Simulation summary

Calculations on TlBF₄ [I4₁/amd] with HSE06 yield a calculated least direct gap of 7.22 eV, a density of 4.96 g/cm³ and an energy above competing phases of 8 meV/atom.
Calculations on calcium beryllium phosphide (CaBe₂P₂) [P-3m1] with r2SCAN+rVV10 yield a volume of 15.9 Å³/atom.
With r2SCAN, we obtain for CaC [Immm] a volume of 17.4 Å³/atom.
With r2SCAN+rVV10, we obtain for cadmium indium chloride (CdInCl₃) [R3m] a volume of 27.7 Å³/atom.
With BEEF-vdW, we obtain for calcium indium arsenide (Ca₃InAs₃) [Pnma] a calculated least direct gap of 0.76 eV.
With r2SCAN+D4, we obtain for LiAuS [Fddd] a calculated band gap of 1.70 eV.
With r2SCAN+rVV10, we obtain for Rb₂TlAsI₆ [R-3] a net moment of 0.00 μB/atom.
With r2SCAN, we obtain for intermetallic NbPdPt [Imm2] a net moment of 0.00 μB/atom.
Calculations on yttrium titanium molybdenum oxide (Y₂Ti₃MoO₁₂) [P2₁/c] with r2SCAN, of the electrons alone, at long wavelengths yield a refractive index of 2.390 and a birefringence of 0.228.
Calculations on NbNiB2 [Pnma] with r2SCAN yield a volume of 9.6 Å³/atom.
Calculations on La3CuSnS7 [P63] with r2SCAN yield an electronic permittivity of 6.79, a lowest optical vibration at Γ of 46 cm⁻¹, a highest vibration at Γ, with the longitudinal shift of 395 cm⁻¹ and a mean frequency of the polar vibrations of 105 cm⁻¹.
With r2SCAN, we obtain for WTeO₅ [P2₁] a density of 6.04 g/cm³, an energy above competing phases of 16 meV/atom and a cohesive energy of 5.25 eV/atom.